DFT results

antiperovskite Ni3InN, (100) facet; DFT-r2SCAN (remark: on the NiIn side of (100), nearest to In and Ni); r²SCAN barrier height Eb for dissociative chemisorption of gaseous CO2: 0.46 eV
NaRhSn (space group No. 62), (101) facet; DFT-r2SCAN (remark: on (101), with the saddle 0.17 eV below the gas); r²SCAN barrier height Eb for dissociative chemisorption of gaseous CO2: 0.00 eV
In8Bi (space group No. 139), (301) facet; DFT-r2SCAN (remark: on (301), next to In); r²SCAN barrier height Eb for dissociative chemisorption of gaseous CO2: 1.21 eV; TS energy for CO2 bond scission calculated with the r2SCAN meta-GGA: 1.21 eV
Li6Rh4Pt8Ge3Si3 (space group P-3m1), (0001) surface; DFT-r2SCAN (remark: on the Li side of (0001), with the saddle 0.84 eV below the gas); r²SCAN barrier height Eb for dissociative chemisorption of gaseous CO2: 0.00 eV
Pd5PtSnSi2 (space group No. 6), (21-1) facet; DFT-r2SCAN (remark: on the PtSi side of (21−1), nearest to Pt and Si); r²SCAN barrier height Eb for dissociative chemisorption of gaseous CO2: 0.62 eV; energy barrier for CO2 dissociation from the molecularly adsorbed state (r²SCAN): 0.48 eV; r²SCAN co-adsorption energy of adjacent CO2 fragments: -0.68 eV
ordered LiPd2Ge0.5Si0.5 (space group No. 11), (001) facet; DFT-r2SCAN (remark: on (001), C next to Pd, O to Ge and Li); r²SCAN barrier height Eb for dissociative chemisorption of gaseous CO2: 1.08 eV; energy barrier for CO2 dissociation from the molecularly adsorbed state (r²SCAN): 1.60 eV; TS energy for CO2 bond scission calculated with the r2SCAN meta-GGA: 1.08 eV
NaRh2Au2In7 (space group No. 35), (201) facet; DFT-r2SCAN (remark: on the In side of (201), C next to Rh, O to In, Na and Rh); r²SCAN barrier height Eb for dissociative chemisorption of gaseous CO2: 1.05 eV; energy barrier for CO2 dissociation from the molecularly adsorbed state (r²SCAN): 1.63 eV; TS energy for CO2 bond scission calculated with the r2SCAN meta-GGA: 1.05 eV; r²SCAN co-adsorption energy of adjacent CO2 fragments: 0.65 eV
LiRh3Cu4In8 (space group No. 221), (110) facet; DFT-r2SCAN (remark: on the LiRhCu2In4 side of (110), C next to Li and Rh, O to In and Li); r²SCAN barrier height Eb for dissociative chemisorption of gaseous CO2: 0.12 eV; energy barrier for CO2 dissociation from the molecularly adsorbed state (r²SCAN): 1.06 eV; TS energy for CO2 bond scission calculated with the r2SCAN meta-GGA: 0.12 eV
SrHg2In (space group No. 225), (110) facet; DFT-r2SCAN (remark: on (110), C next to Sr, O to In and Sr); r²SCAN barrier height Eb for dissociative chemisorption of gaseous CO2: 0.87 eV; energy barrier for CO2 dissociation from the molecularly adsorbed state (r²SCAN): 1.63 eV; TS energy for CO2 bond scission calculated with the r2SCAN meta-GGA: 0.87 eV; r²SCAN co-adsorption energy of adjacent CO2 fragments: 0.44 eV